First-principles data

formula; system; theory; remark; lowest unoccupied level of the slab (after the step, with any gaseous product gone, relative to vacuum) [eV]
AlN(101̄0) surface with one OH on every surface Al atom and one H on every surface N atom; etch step *Al + *OH + HF(g) → *Al-F + H2O(g) (HF turning OH into H2O), cell area 0.93 nm²; HSE06-D3(BJ)//r2SCAN+rVV10; the surface is metastable, as it has a lower form; -1.91
H-saturated Si(100)-2×1 (two H per dimer, one on each Si); reaction Si-H* + AlMe2Cl → Si-AlMeCl* + CH4 (ligand exchange on a hydrogen-ended surface), cell area 1.18 nm²; HSE06-D3(BJ)//r2SCAN+rVV10; its k-points omit Γ, so the gap may be too wide; -3.33
hydroxylated α-quartz SiO₂(0001) (9.7 geminal silanols/nm²); "etch step (*O)Si(OH)3 + H2O(g) + H2O(g) → *OH + H2O(g) + Si(OH)4(g) (H2O breaking the last Si-O back bond, with a second H2O as the proton's relay; once the site has reacted with 1 H2O), cell area 1.44 nm²"; HSE06-D3(BJ)//r2SCAN+rVV10; -; -1.73
germanium (100) surface in the 2×1 reconstruction with one hydrogen atom at each end of every dimer; "etch step (*Ge)2GeF2 + HF(g) + H2O(g) → (*Ge)GeF3 + *GeH + H2O(g) (HF breaking the Ge-Ge back bond, with H2O as the proton's relay; once the site has reacted with 1 HF), cell area 1.28 nm²"; HSE06-D3(BJ)//r2SCAN+rVV10; its k-points omit Γ, so the gap may be too wide; -3.82
otherwise clean Si(001)-2×1; reaction F* + H* → HF(g) (recombinative desorption) at the two atoms of one dimer (Si-F and Ge-H), cell area 2.36 nm²; HSE06-D3(BJ)//r2SCAN+rVV10; its k-points omit Γ, so the gap may be too wide; -4.53